trigonal Sn₃SeS₅ (#156) (biaxially strained by +1.5% in the (0001) plane) was studied in PET-MAD-S 1.6+D3(BJ) (machine-learned potential), where its lowest zone-centre optic mode frequency (negative when imaginary) equals 23.75 cm^-1. Within WC, orthorhombic Cs₂AuCl (#63) (remark: doubtful: it includes the strain energy of another functional's geometry) is found to have a formation energy of -1.11 eV/atom.